Computed values

Crystal & Theory & HSE06+SOC band gap [eV] & VBM spin splitting (HSE06) [meV] & HSE06 Rashba coefficient α$_R$ at the VBM [eV Å] & CB-edge spin splitting Δ$_c$ from HSE06 [meV] & HSE06 Rashba coefficient α$_R$ at the CBM [eV Å] & Valley splitting at the valence band maximum (HSE06) [meV] \\
\hline
matlockite-type strontium fluoride iodide & HSE06 with spin-orbit coupling & 5.12 & 0.000 & 0.00 & 0.000 & 0.00 & 0.000 \\